Computed values

monoclinic Ni3Ti in P2_1/m, no. 11 by MACE-MPA-0 (machine-learned potential) -> formation energy -0.41 eV/atom; vs experiment: Ni3Ti (P63/mmc): formation enthalpy = -140.3 kJ/mol
Ba6Ni5O15 in R32 by PBEsol -> formation energy -1.84 eV/atom
rhombohedral Ag2CuPCl6 in R3, no. 146 by TM (remark: doubtful: it includes the strain energy of another functional's geometry) -> formation energy -0.47 eV/atom
Ti4TaCrC4 in P3m1 by LDA (remark: doubtful: it includes the strain energy of another functional's geometry) -> formation energy -0.58 eV/atom
monoclinic HgPb2Sn2S5 in Cm, no. 8 by LDA (remark: doubtful: it includes the strain energy of another functional's geometry) -> formation energy -0.58 eV/atom
orthorhombic In2Fe3Si4 in Cmcm, no. 63 by HSE06 -> formation energy 0.32 eV/atom
Hf3VRh4 in I4/mmm by PBEsol -> formation energy -0.65 eV/atom
triclinic C14H12N2Se4 in P-1, no. 2 by rVV10 -> formation energy 0.02 eV/atom
Zr2Ni3Si4 in P-3m1 by HSE06 (remark: doubtful: it includes the strain energy of another functional's geometry) -> formation energy -0.44 eV/atom
cubic Bi3Ga4N in Pm-3m, no. 221 by PBEsol -> formation energy 0.62 eV/atom
cubic PtNiNb6 in Pm-3, no. 200 by SevenNet-l3i5 (machine-learned potential) -> formation energy -0.21 eV/atom
Ti2CrSi6 in C222 by MACE-MPA-0 (machine-learned potential) -> formation energy -0.48 eV/atom
triclinic CoFeSr6C8 in P-1, no. 2 by BEEF-vdW (remark: doubtful: it includes the strain energy of another functional's geometry) -> formation energy -0.07 eV/atom
trigonal TaHfSTe3 in P3m1, no. 156 by rVV10 -> formation energy -0.65 eV/atom
monoclinic AlIn2N3 in Cm, no. 8 by MACE-MPA-0 (machine-learned potential) -> formation energy -0.40 eV/atom
tetragonal Au2KP in I-42d, no. 122 by r2SCAN -> formation energy -0.43 eV/atom
monoclinic Al2PtPd2 in C2, no. 5 by r2SCAN -> formation energy -0.73 eV/atom
Ge3SiC6 in R3m by vdW-DF (remark: doubtful: it includes the strain energy of another functional's geometry) -> formation energy 0.86 eV/atom
tetragonal ordered SrTe0.25Se0.75 in I4/mmm, no. 139 by r2SCAN -> formation energy -2.26 eV/atom
hexagonal GaSc6Si in P-6m2, no. 187 by PET-OMAD-S (machine-learned potential) -> formation energy -0.40 eV/atom
trigonal Sn6GeSi5 in P3m1, no. 156 by r2SCAN -> formation energy 0.16 eV/atom
Sr4Si3O10 in I4/mmm by r2SCAN -> formation energy -3.06 eV/atom
hexagonal HgCaGe in P6_3/mmc, no. 194 by HSE06 (remark: doubtful: it includes the strain energy of another functional's geometry) -> formation energy -0.47 eV/atom
monoclinic Zn3Cd3S2Te4 in Pm, no. 6 by LDA (remark: doubtful: it includes the strain energy of another functional's geometry) -> formation energy -0.36 eV/atom